Calculated properties

CsCl-type OSr, at 20 GPa | DFT (PBEsol) | conduction-band effective mass: 0.44 m_0; vs lab value: OSr (Fm-3m) at ambient pressure: electron mass = 0.77 m_e (polaron, Hall mobility)
monoclinic Ge2Mg2O8Sn in C2/m | OFR2 | conduction-band effective mass: 0.31 m_0
cubic Ag3S4TiTl in P-43m | BEEF-vdW | conduction-band effective mass: 1.30 m_0
monoclinic C3H3BrN2O3 in P21/m, -1% biaxial strain in the (001) plane | r²SCAN+rVV10 | conduction-band effective mass: 3.84 m_0
rhombohedral HgMg4Se2Te3 in R3m, -0.8% uniaxial strain along [11-20] | r2SCAN meta-GGA | conduction-band effective mass: 0.15 m_0
α-MoNiO4 in C2/m, +2.4% biaxial strain in the (001) plane, other dimensions held | r²SCAN+rVV10 (remark: doubtful) | conduction-band effective mass: 1.88 m_0
hexagonal AgC2Li in P-6m2, +1.5% biaxial strain in the (0001) plane | MN15-L | conduction-band effective mass: 0.36 m_0
orthorhombic Na2O4U in Pbam, +3% shear strain between [010] and [100] | r2SCAN meta-GGA (remark: doubtful) | conduction-band effective mass: 9.32 m_0
monoclinic SeSr5Te4 in C2/m | r2SCAN meta-GGA (remark: doubtful) | conduction-band effective mass: 0.37 m_0
orthorhombic MgPb2Se3 in Immm, +3% biaxial strain in the (001) plane | EV93 | conduction-band effective mass: 0.23 m_0
orthorhombic C4HfSi3 in Amm2 | MN15-L | conduction-band effective mass: 0.41 m_0
monoclinic C7H5IO2 in P21, at 3 GPa | rMGGAC (remark: doubtful) | conduction-band effective mass: 3.51 m_0
hexagonal PbS in P63mc, -2% biaxial strain in the (0001) plane | rev-vdW-DF2 | conduction-band effective mass: 0.14 m_0; vs lab value: unstrained PbS (Fm-3m): electron mass = 0.1 m_e
Pb5HgS6 in C2/m, +1.6% biaxial strain in the (001) plane | DFT (PBEsol) (remark: doubtful: the gap is so narrow that the bands may be inverted) | conduction-band effective mass: 0.20 m_0
monoclinic C10O10Re2 in C2/c | rVV10 | conduction-band effective mass: 2.29 m_0
BeCd6S7 in R3m | r2SCAN meta-GGA | conduction-band effective mass: 0.18 m_0